Computed values

Cu₃AlGa₂Te₆ in Cm, #8 (53% unlike-species pairs, Cm ordering) was studied in PET-MAD-S 1.6 (machine-learned potential), where its total energy with respect to the P31m-ordered phase equals -40.57 meV per atom.